Computed values

iridium (Ir) [Fm-3m, cubic], (111) cleavage through a layer of substitutional As on Ir sites, 3.91 As atoms/nm² (1 per 4 primitive surface cells), charge-neutral supercell, cleaved between atomic layers 2.22 Å apart by PBEsol on rescaled r2SCAN geometries (remark: the same calculation in r2SCAN missed its lab check) → relaxed ΔW_sep per As atom (bulk-to-surface E_seg, negative if embrittling) -1.65 eV, relative change in relaxed W_sep vs. the pure crystal -19.5 %
silicon (Si) [Fd-3m, cubic], (111) cleavage through a layer of substitutional As on Si sites, arsenic sheet concentration 7.8/nm², equivalent to 1 in each primitive planar cell, neutral supercell, split at an interlayer distance of 2.36 Å by HSE06 on r2SCAN geometries (remark: not checked against measurements; the guests' form in the crystal is probably only metastable) → relaxed ΔW_sep per As atom (bulk-to-surface E_seg, negative if embrittling) -2.18 eV, relative change in relaxed W_sep vs. the pure crystal -85.1 %, relaxed W_sep (total for the two surfaces) 0.476 J/m2